Simulation summary

We ran DFT (r2SCAN) on orthorhombic Cr3NiB6 (#38) and found that its orbital-resolved DOS at EF for Cr 3d (eV⁻¹ per Cr atom) is 0.97, its orbital-resolved DOS at EF for Ni 3d (eV⁻¹ per Ni atom) is 0.44 and its orbital-resolved DOS at EF for B 2p (eV⁻¹ per B atom) is 0.084.
We ran DFT (r2SCAN) on orthorhombic Y3Rh4P4 (#71) and found that its orbital-resolved DOS at EF for Y 4d (eV⁻¹ per Y atom) is 0.31, its orbital-resolved DOS at EF for Rh 4d (eV⁻¹ per Rh atom) is 0.48 and its orbital-resolved DOS at EF for P 3p (eV⁻¹ per P atom) is 0.24.
When monoclinic Y6Si2BiSe3 (#12) is calculated with r2SCAN+rVV10, the orbital-resolved DOS at EF for Y 4d (eV⁻¹ per Y atom) is 0.30, the orbital-resolved DOS at EF for Si 3p (eV⁻¹ per Si atom) is 0.083, the orbital-resolved DOS at EF for Bi 6s (eV⁻¹ per Bi atom) is 0.001, the orbital-resolved DOS at EF for Bi 6p (eV⁻¹ per Bi atom) is 0.086 and the orbital-resolved DOS at EF for Se 4p (eV⁻¹ per Se atom) is 0.040.
When monoclinic Bi3Te4 (#12) is calculated with r2SCAN+rVV10, the orbital-resolved DOS at EF for Bi 6s (eV⁻¹ per Bi atom) is 0.007, the orbital-resolved DOS at EF for Bi 6p (eV⁻¹ per Bi atom) is 0.61, the orbital-resolved DOS at EF for Te 5s (eV⁻¹ per Te atom) is 0.045 and the orbital-resolved DOS at EF for Te 5p (eV⁻¹ per Te atom) is 0.13.
We ran DFT (r2SCAN) on MgAu4 (I4/m) and found that its orbital-resolved DOS at EF for Au 5d (eV⁻¹ per Au atom) is 0.066.
When orthorhombic Fe3Ni4Zn (#47) is calculated with DFT (r2SCAN), the orbital-resolved DOS at EF for Fe 3d (eV⁻¹ per Fe atom) is 0.62, the orbital-resolved DOS at EF for Ni 3d (eV⁻¹ per Ni atom) is 0.37 and the orbital-resolved DOS at EF for Zn 3d (eV⁻¹ per Zn atom) is 0.019.
When monoclinic Mg2Ag6Sn (#12) is calculated with DFT (r2SCAN), the orbital-resolved DOS at EF for Ag 4d (eV⁻¹ per Ag atom) is 0.033, the orbital-resolved DOS at EF for Sn 5s (eV⁻¹ per Sn atom) is 0.068 and the orbital-resolved DOS at EF for Sn 5p (eV⁻¹ per Sn atom) is 0.49.
We ran DFT (r2SCAN) on tetragonal Ba2Pd4ZnGa3 (#115) and found that its orbital-resolved DOS at EF for Ba 5d (eV⁻¹ per Ba atom) is 0.53, its orbital-resolved DOS at EF for Pd 4d (eV⁻¹ per Pd atom) is 0.22, its orbital-resolved DOS at EF for Zn 3d (eV⁻¹ per Zn atom) is 0.007, its orbital-resolved DOS at EF for Ga 4s (eV⁻¹ per Ga atom) is 0.082 and its orbital-resolved DOS at EF for Ga 4p (eV⁻¹ per Ga atom) is 0.70.
We ran DFT (r2SCAN) on monoclinic W3Al2GeSi3 (#5) and found that its orbital-resolved DOS at EF for W 5d (eV⁻¹ per W atom) is 0.93, its orbital-resolved DOS at EF for Al 3p (eV⁻¹ per Al atom) is 0.10, its orbital-resolved DOS at EF for Ge 4s (eV⁻¹ per Ge atom) is 0.015, its orbital-resolved DOS at EF for Ge 4p (eV⁻¹ per Ge atom) is 0.11 and its orbital-resolved DOS at EF for Si 3p (eV⁻¹ per Si atom) is 0.081.
We ran DFT (r2SCAN) on tetragonal Ti2PdAu (#123) and found that its orbital-resolved DOS at EF for Ti 3d (eV⁻¹ per Ti atom) is 1.05, its orbital-resolved DOS at EF for Pd 4d (eV⁻¹ per Pd atom) is 0.37 and its orbital-resolved DOS at EF for Au 5d (eV⁻¹ per Au atom) is 0.18.
When HfZrP (Pnma) is calculated with DFT (r2SCAN), the orbital-resolved DOS at EF for Hf 5d (eV⁻¹ per Hf atom) is 0.91, the orbital-resolved DOS at EF for Zr 4d (eV⁻¹ per Zr atom) is 0.66 and the orbital-resolved DOS at EF for P 3p (eV⁻¹ per P atom) is 0.068.
We ran DFT (r2SCAN) on monoclinic Y4GeAs2Se (#10) and found that its orbital-resolved DOS at EF for Y 4d (eV⁻¹ per Y atom) is 0.13, its orbital-resolved DOS at EF for Ge 4s (eV⁻¹ per Ge atom) is 0.001, its orbital-resolved DOS at EF for Ge 4p (eV⁻¹ per Ge atom) is 0.24, its orbital-resolved DOS at EF for As 4s (eV⁻¹ per As atom) is 0.001, its orbital-resolved DOS at EF for As 4p (eV⁻¹ per As atom) is 0.070 and its orbital-resolved DOS at EF for Se 4p (eV⁻¹ per Se atom) is 0.020.
When tetragonal AgGa2Al9 (#123) is calculated with DFT (r2SCAN), the orbital-resolved DOS at EF for Ag 4d (eV⁻¹ per Ag atom) is 0.082, the orbital-resolved DOS at EF for Ga 4s (eV⁻¹ per Ga atom) is 0.083, the orbital-resolved DOS at EF for Ga 4p (eV⁻¹ per Ga atom) is 0.35 and the orbital-resolved DOS at EF for Al 3p (eV⁻¹ per Al atom) is 0.29.
We ran DFT (r2SCAN) on hexagonal Sr2IrIn3 (#194) and found that its orbital-resolved DOS at EF for Sr 4d (eV⁻¹ per Sr atom) is 0.34, its orbital-resolved DOS at EF for Ir 5d (eV⁻¹ per Ir atom) is 0.49, its orbital-resolved DOS at EF for In 5s (eV⁻¹ per In atom) is 0.031 and its orbital-resolved DOS at EF for In 5p (eV⁻¹ per In atom) is 0.42.
We ran DFT (r2SCAN) on hexagonal Ti2Cr2AlC3 (#194) and found that its orbital-resolved DOS at EF for Ti 3d (eV⁻¹ per Ti atom) is 0.17, its orbital-resolved DOS at EF for Cr 3d (eV⁻¹ per Cr atom) is 0.44, its orbital-resolved DOS at EF for Al 3p (eV⁻¹ per Al atom) is 0.12 and its orbital-resolved DOS at EF for C 2p (eV⁻¹ per C atom) is 0.073.
When tetragonal Nb2CrRu (#123) is calculated with DFT (r2SCAN), the orbital-resolved DOS at EF for Nb 4d (eV⁻¹ per Nb atom) is 0.26, the orbital-resolved DOS at EF for Cr 3d (eV⁻¹ per Cr atom) is 0.34 and the orbital-resolved DOS at EF for Ru 4d (eV⁻¹ per Ru atom) is 0.29.
We ran DFT (r2SCAN) on monoclinic YScNi (#12) and found that its orbital-resolved DOS at EF for Y 4d (eV⁻¹ per Y atom) is 0.88, its orbital-resolved DOS at EF for Sc 3d (eV⁻¹ per Sc atom) is 0.82 and its orbital-resolved DOS at EF for Ni 3d (eV⁻¹ per Ni atom) is 0.25.
When tetragonal Pd5PtAg4 (#123) is calculated with DFT (r2SCAN), the orbital-resolved DOS at EF for Pd 4d (eV⁻¹ per Pd atom) is 0.62, the orbital-resolved DOS at EF for Pt 5d (eV⁻¹ per Pt atom) is 1.27 and the orbital-resolved DOS at EF for Ag 4d (eV⁻¹ per Ag atom) is 0.064.
When rhombohedral SrPdAgZn (#160) is calculated with DFT (r2SCAN), the orbital-resolved DOS at EF for Sr 4d (eV⁻¹ per Sr atom) is 0.51, the orbital-resolved DOS at EF for Pd 4d (eV⁻¹ per Pd atom) is 0.16, the orbital-resolved DOS at EF for Ag 4d (eV⁻¹ per Ag atom) is 0.035 and the orbital-resolved DOS at EF for Zn 3d (eV⁻¹ per Zn atom) is 0.009.
When hexagonal Ba4Au9Al13 (#187) is calculated with DFT (r2SCAN), the orbital-resolved DOS at EF for Ba 5d (eV⁻¹ per Ba atom) is 0.54, the orbital-resolved DOS at EF for Au 5d (eV⁻¹ per Au atom) is 0.087 and the orbital-resolved DOS at EF for Al 3p (eV⁻¹ per Al atom) is 0.41.
When monoclinic Sc6AgIn3 (#11) is calculated with DFT (r2SCAN), the orbital-resolved DOS at EF for Sc 3d (eV⁻¹ per Sc atom) is 0.79, the orbital-resolved DOS at EF for Ag 4d (eV⁻¹ per Ag atom) is 0.065, the orbital-resolved DOS at EF for In 5s (eV⁻¹ per In atom) is 0.015 and the orbital-resolved DOS at EF for In 5p (eV⁻¹ per In atom) is 0.25.
When RbAuScTe3 (P21/m) is calculated with r2SCAN+rVV10, the orbital-resolved DOS at EF for Au 5d (eV⁻¹ per Au atom) is 0.21, the orbital-resolved DOS at EF for Sc 3d (eV⁻¹ per Sc atom) is 0.13, the orbital-resolved DOS at EF for Te 5s (eV⁻¹ per Te atom) is 0.005 and the orbital-resolved DOS at EF for Te 5p (eV⁻¹ per Te atom) is 0.45.
We ran DFT (r2SCAN) on Sr2Rh4PdSb3 (P-4m2) and found that its orbital-resolved DOS at EF for Sr 4d (eV⁻¹ per Sr atom) is 0.44, its orbital-resolved DOS at EF for Rh 4d (eV⁻¹ per Rh atom) is 0.93, its orbital-resolved DOS at EF for Pd 4d (eV⁻¹ per Pd atom) is 1.05, its orbital-resolved DOS at EF for Sb 5s (eV⁻¹ per Sb atom) is 0.038 and its orbital-resolved DOS at EF for Sb 5p (eV⁻¹ per Sb atom) is 0.53.
When tetragonal Y4CoZn3 (#123) is calculated with DFT (r2SCAN), the orbital-resolved DOS at EF for Y 4d (eV⁻¹ per Y atom) is 0.95, the orbital-resolved DOS at EF for Co 3d (eV⁻¹ per Co atom) is 0.21 and the orbital-resolved DOS at EF for Zn 3d (eV⁻¹ per Zn atom) is 0.018.
When cubic SrCo4As12 (#204) is calculated with DFT (r2SCAN), the orbital-resolved DOS at EF for Sr 4d (eV⁻¹ per Sr atom) is 0.13, the orbital-resolved DOS at EF for Co 3d (eV⁻¹ per Co atom) is 0.55, the orbital-resolved DOS at EF for As 4s (eV⁻¹ per As atom) is 0.061 and the orbital-resolved DOS at EF for As 4p (eV⁻¹ per As atom) is 0.19.
When orthorhombic La2NiBi (#62) is calculated with r2SCAN+rVV10, the orbital-resolved DOS at EF for La 5d (eV⁻¹ per La atom) is 0.26, the orbital-resolved DOS at EF for La 4f (eV⁻¹ per La atom) is 0.025, the orbital-resolved DOS at EF for Ni 3d (eV⁻¹ per Ni atom) is 0.12, the orbital-resolved DOS at EF for Bi 6s (eV⁻¹ per Bi atom) is 0.004 and the orbital-resolved DOS at EF for Bi 6p (eV⁻¹ per Bi atom) is 0.051.
We ran DFT (r2SCAN) on triclinic Sc13Ni2 (#2) and found that its orbital-resolved DOS at EF for Sc 3d (eV⁻¹ per Sc atom) is 0.91 and its orbital-resolved DOS at EF for Ni 3d (eV⁻¹ per Ni atom) is 0.27.
We ran DFT (r2SCAN) on triclinic Zr6Pd5Zn (#2) and found that its orbital-resolved DOS at EF for Zr 4d (eV⁻¹ per Zr atom) is 1.06, its orbital-resolved DOS at EF for Pd 4d (eV⁻¹ per Pd atom) is 0.21 and its orbital-resolved DOS at EF for Zn 3d (eV⁻¹ per Zn atom) is 0.014.
When monoclinic Rb2Po5 (#12) is calculated with r2SCAN+rVV10, the orbital-resolved DOS at EF for Po 6p (eV⁻¹ per Po atom) is 0.082.
We ran DFT (r2SCAN) on tetragonal MoNiPt6 (#123) and found that its orbital-resolved DOS at EF for Mo 4d (eV⁻¹ per Mo atom) is 1.19, its orbital-resolved DOS at EF for Ni 3d (eV⁻¹ per Ni atom) is 1.31 and its orbital-resolved DOS at EF for Pt 5d (eV⁻¹ per Pt atom) is 0.71.
When InHf4S8 (R-3m) is calculated with r2SCAN+rVV10, the orbital-resolved DOS at EF for In 5s (eV⁻¹ per In atom) is 0.054, the orbital-resolved DOS at EF for In 5p (eV⁻¹ per In atom) is 0.052, the orbital-resolved DOS at EF for Hf 5d (eV⁻¹ per Hf atom) is 0.71 and the orbital-resolved DOS at EF for S 3p (eV⁻¹ per S atom) is 0.093.
When monoclinic Y4Mg5Co2 (#10) is calculated with DFT (r2SCAN), the orbital-resolved DOS at EF for Y 4d (eV⁻¹ per Y atom) is 1.02 and the orbital-resolved DOS at EF for Co 3d (eV⁻¹ per Co atom) is 0.34.